DFT results

According to B3LYP-D4/C-PCM, the second TS of Sc-O bond breaking in the Sc-silicate model cluster Sc(OH)2(H2O)-OSi(OH)3 by H3PO4 in aqueous solution (3 further explicit waters, etchant at 1 mol/L, a path on which the metal first binds the new group; at this point: H transfer) has a d(Sc–O) for the bond to the leaving group of 2.198 Å and an imaginary-mode frequency ν_i (magnitude) of 604 cm-1.